Mo1 Ta3 (space group P2/m)
functional: DFT-PBEsol
crystal density: 15.57 g/cm^3
average distance from each atom to its closest neighbor: 2.774 Å
lattice parameter a: 2.842 Å
b: 4.550 Å
unit cell dimension c: 5.358 Å
β angle of the conventional unit cell: 100.5 degrees

ZrWC2 (space group R-3m)
functional: DFT-PBE
crystal density: 10.74 g/cm^3
average distance from each atom to its closest neighbor: 2.236 Å
lattice parameter a: 3.194 Å
unit cell dimension c: 15.70 Å
average distance from the W site to its 6 nearest neighbors: 2.209 Å

AgAuMn2As2 (space group P-4m2)
functional: DFT-PBEsol
crystal density: 9.385 g/cm^3
average distance from each atom to its closest neighbor: 2.539 Å
lattice parameter a: 3.714 Å
unit cell dimension c: 7.241 Å
average distance from the Au site to its 12 nearest neighbors: 2.885 Å

Al4 C2 Ge1 (space group R3m)
functional: DFT-PBE
crystal density: 3.303 g/cm^3
average distance from each atom to its closest neighbor: 2.135 Å
lattice parameter a: 3.226 Å
unit cell dimension c: 34.23 Å
average distance from the Ge site to its 4 nearest neighbors: 2.952 Å

dicalcium silicide (Ca₂Si) (space group Fm3̄m)
functional: DFT-r2SCAN
crystal density: 1.952 g/cm^3
average distance from each atom to its closest neighbor: 3.104 Å
lattice parameter a: 7.168 Å
average distance from the Ca site to its 4 nearest neighbors: 3.104 Å
experimental value: Ca2Si (Pnma): density 2.12 g/cm³ (X-ray)

C5 Nb4 Ta1 (space group C2/m)
functional: DFT-r2SCAN
crystal density: 9.056 g/cm^3
average distance from each atom to its closest neighbor: 2.222 Å
lattice parameter a: 10.51 Å
b: 3.165 Å
unit cell dimension c: 7.760 Å
β angle of the conventional unit cell: 119.5 degrees

AlB2-type TiB2 (space group P6/mmm)
functional: DFT-r2SCAN
crystal density: 4.504 g/cm^3
average distance from each atom to its closest neighbor: 1.958 Å
lattice parameter a: 3.027 Å
unit cell dimension c: 3.229 Å
average distance from the Ti site to its 12 nearest neighbors: 2.379 Å
experimental value: density 4520 kg/m³ (hexagonal), a = 3.028, c = 3.228 Å

Mn1 Pb1 Se2 (space group I4₁/amd)
functional: DFT-PBE
crystal density: 7.091 g/cm^3
average distance from each atom to its closest neighbor: 2.830 Å
lattice parameter a: 8.213 Å
unit cell dimension c: 11.66 Å
average distance from the Pb site to its 6 nearest neighbors: 3.082 Å

Ge3 Pb1 (space group R3m)
functional: DFT-PBEsol
crystal density: 6.518 g/cm^3
average distance from each atom to its closest neighbor: 2.534 Å
lattice parameter a: 4.228 Å
unit cell dimension c: 20.99 Å
average distance from the Pb site to its 4 nearest neighbors: 2.678 Å

Co1 Pd1 Si2 (space group P2₁/m)
functional: DFT-PBE
crystal density: 6.882 g/cm^3
average distance from each atom to its closest neighbor: 2.327 Å
lattice parameter a: 5.410 Å
b: 3.299 Å
unit cell dimension c: 5.989 Å
β angle of the conventional unit cell: 90.93 degrees

Y3TlZnP4 (space group P-43m), -0.8% biaxial strain in the (001) plane
functional: DFT-PBE
crystal density: 4.048 g/cm^3
average distance from each atom to its closest neighbor: 2.637 Å
shortest bond length from Zn to its first coordination sphere: 2.495 Å
longest Zn–X distance (X = first-shell neighbor): 2.495 Å
strain along the (001) plane normal: 0.797 %

PtPdCl8 (space group Imm2)
functional: DFT-PBE
crystal density: 4.039 g/cm^3
average distance from each atom to its closest neighbor: 2.326 Å
lattice parameter a: 7.817 Å
b: 8.027 Å
unit cell dimension c: 7.667 Å
average first-shell bond length around the Cl site: 2.393 Å

Co1 Se2 Zn1 (space group Cm)
functional: DFT-PBEsol
crystal density: 5.660 g/cm^3
average distance from each atom to its closest neighbor: 2.350 Å
lattice parameter a: 6.619 Å
b: 3.871 Å
unit cell dimension c: 6.465 Å
β angle of the conventional unit cell: 90.42 degrees

BaMgOTe (space group R3m)
functional: DFT-PBE
crystal density: 4.922 g/cm^3
average distance from each atom to its closest neighbor: 2.698 Å
lattice parameter a: 4.191 Å
unit cell dimension c: 20.31 Å
average distance from the O site to its 6 nearest neighbors: 2.791 Å

Al1 Cr2 Cu1 Se6 (space group R3)
functional: DFT-PBEsol
crystal density: 5.855 g/cm^3
average distance from each atom to its closest neighbor: 2.477 Å
lattice parameter a: 6.240 Å
unit cell dimension c: 16.87 Å
average distance from the Se site to its 3 nearest neighbors: 2.493 Å

Ga1 Se1 Te1 Tl1 (space group R3m)
functional: r2SCAN+D3(BJ)
crystal density: 6.632 g/cm^3
average distance from each atom to its closest neighbor: 2.641 Å
lattice parameter a: 4.063 Å
unit cell dimension c: 25.26 Å
average distance from the Tl site to its 4 nearest neighbors: 2.787 Å

α-Ti (space group P63/mmc)
functional: DFT-PBEsol
crystal density: 4.764 g/cm^3
average distance from each atom to its closest neighbor: 2.839 Å
lattice parameter a: 2.898 Å
unit cell dimension c: 4.588 Å
average distance from the Ti site to its 12 nearest neighbors: 2.869 Å
experimental value: density 4.54 g/cm³ (hexagonal), a = 2.95, c = 4.69 Å (hcp, 298 K)

half-Heusler YNiBi, +3% biaxial strain in the (001) plane
functional: DFT-PBEsol
crystal density: 8.667 g/cm^3
average distance from each atom to its closest neighbor: 2.811 Å
shortest bond length from Y to its first coordination sphere: 2.811 Å
longest Y–X distance (X = first-shell neighbor): 2.811 Å
strain along the (001) plane normal: -1.272 %

N2 P2 Sn3 (space group P2₁/m)
functional: DFT-PBEsol
crystal density: 5.303 g/cm^3
average distance from each atom to its closest neighbor: 2.200 Å
lattice parameter a: 8.142 Å
b: 3.924 Å
unit cell dimension c: 9.367 Å
β angle of the conventional unit cell: 111.0 degrees

lead metastannate (PbSnO₃) (space group R3c)
functional: DFT-PBE
crystal density: 8.740 g/cm^3
lattice parameter a: 5.860 Å
unit cell dimension c: 14.33 Å
average distance from the Sn site to its 6 nearest neighbors: 2.105 Å
experimental value: PbSnO3 (phase not stated): density 8.1 g/cm³

Al1 Ga1 Sr1 Te4 (space group I222)
functional: DFT-PBE
crystal density: 4.858 g/cm^3
average distance from each atom to its closest neighbor: 2.782 Å
lattice parameter a: 6.736 Å
b: 8.372 Å
unit cell dimension c: 8.421 Å
average distance from the Sr site to its 8 nearest neighbors: 3.531 Å

Li3Zn (space group I4/mmm)
functional: DFT-PBEsol
crystal density: 2.253 g/cm^3
average distance from each atom to its closest neighbor: 2.786 Å
lattice parameter a: 4.107 Å
unit cell dimension c: 7.535 Å
average distance from the Zn site to its 12 nearest neighbors: 2.826 Å

Mo3 S8 Ta1 (space group P6̄m2)
functional: PBE+D3(BJ)
crystal density: 5.693 g/cm^3
average distance from each atom to its closest neighbor: 2.416 Å
lattice parameter a: 3.188 Å
unit cell dimension c: 24.03 Å
average distance from the Ta site to its 6 nearest neighbors: 2.442 Å

Hf1 O6 Sn1 Sr2 (space group P4/mmm)
functional: DFT-PBE
crystal density: 6.725 g/cm^3
average distance from each atom to its closest neighbor: 2.226 Å
lattice parameter a: 4.135 Å
unit cell dimension c: 8.211 Å
average distance from the Hf site to its 6 nearest neighbors: 2.065 Å